Within rev-vdW-DF2, a 2-atom Ta cluster on Si(111), with one H on each top Si atom (lowest form found, including any reaction with the surface) (remark: the same calculation in r2SCAN+rVV10 missed its lab check; it reacts with the surface, and a lower structure may well be missing) is found to have an Eb/n relative to isolated adatoms (positive = attractive) of 0.82 eV, a ΔE per atom relative to bulk metal of 2.71 eV and an Eb/n relative to isolated gas-phase atoms (positive = bound) of 5.54 eV.

Within RPBE, a 2-atom Au cluster on Ru(0001), with a full layer of H in fcc hollows (lowest-energy geometry found, no chemical reaction with the support) (remark: the same calculation in r2SCAN+rVV10 missed its lab check; rests on an intact structure that is metastable against reacting with the surface) is found to have an Eb/n relative to isolated adatoms (positive = attractive) of 0.32 eV, an E_(N−1) + E1 − EN (adsorbed clusters and isolated adatom) of 0.64 eV, a ΔE per atom relative to bulk metal of 0.86 eV and an Eb/n relative to isolated gas-phase atoms (positive = bound) of 1.59 eV.

a supported Nb_6 cluster on bare TiN(100) (lowest-energy geometry found, no chemical reaction with the support) was studied in r2SCAN+rVV10 (remark: this method missed its lab check; a larger cell may hold a lower, longer shape), where its Eb/n relative to isolated adatoms (positive = attractive) equals 2.18 eV, its E_(N−1) + E1 − EN (adsorbed clusters and isolated adatom) equals 3.23 eV, its ΔE per atom relative to bulk metal equals 1.35 eV, its Eb/n relative to isolated gas-phase atoms (positive = bound) equals 5.41 eV, its energy required to break up into separate 4- and 2-atom clusters on the surface equals 2.41 eV and its energy required to break up into separate 3- and 3-atom clusters on the surface equals 4.22 eV.

Bi_6 on clean distorted-cubic TaN(100) (lowest-energy geometry found, no chemical reaction with the support) was studied in RPBE (remark: the same calculation in r2SCAN+rVV10 missed its lab check; a larger cell may hold a lower, longer shape; a soft, vacancy-free slab, unlike the real crystal), where its Eb/n relative to isolated adatoms (positive = attractive) equals 0.43 eV, its E_(N−1) + E1 − EN (adsorbed clusters and isolated adatom) equals 0.51 eV, its Eb/n relative to isolated gas-phase atoms (positive = bound) equals 2.50 eV, its energy required to break up into separate 4- and 2-atom clusters on the surface equals 0.01 eV and its energy required to break up into separate 3- and 3-atom clusters on the surface equals -0.11 eV.

Within HSE06+D3(BJ)//r2SCAN+rVV10, a 6-atom Ni cluster on bare α-Al2O3(0001) (lowest form found, unreacted with the surface) (remark: the same calculation in r2SCAN+rVV10 missed its lab check; the flat form isn't level) is found to have an Eb/n relative to isolated adatoms (positive = attractive) of 1.04 eV, an Eb/n relative to isolated gas-phase atoms (positive = bound) of 2.80 eV and an energy required to break up into separate 4- and 2-atom clusters on the surface of 2.06 eV.

Ru_n (n = 6) on an α-cristobalite SiO₂(101) slab carrying 4.9 surface Si-CH₃ units per nm² (lowest-energy geometry found, no chemical reaction with the support) was studied in HSE06+D3(BJ)//r2SCAN+rVV10 (remark: the same calculation in r2SCAN+rVV10 missed its lab check; rests on an intact structure that is metastable against reacting with the surface; the program warned about an electronic state), where its Eb/n relative to isolated adatoms (positive = attractive) equals 2.24 eV and its energy required to break up into separate 4- and 2-atom clusters on the surface equals 4.80 eV.

Within rev-vdW-DF2, a 4-atom Pt cluster on monolayer MoS2 (lowest form found, unreacted with the surface) (remark: the same calculation in r2SCAN+rVV10 missed its lab check) is found to have an Eb/n relative to isolated adatoms (positive = attractive) of 0.86 eV, an E_(N−1) + E1 − EN (adsorbed clusters and isolated adatom) of 1.83 eV, a ΔE per atom relative to bulk metal of 1.96 eV and an energy required to break up into separate 2- and 2-atom clusters on the surface of 2.84 eV.

a supported Rh_4 cluster on bare RuO₂(110) (lowest-energy geometry found, no chemical reaction with the support) was studied in PBEsol (remark: the same calculation in r2SCAN+rVV10 missed its lab check; includes a change of the slab's own moment; the slab's magnetism may be an artefact; its magnetic state differs between methods), where its Eb/n relative to isolated adatoms (positive = attractive) equals 1.11 eV and its E_(N−1) + E1 − EN (adsorbed clusters and isolated adatom) equals 2.02 eV.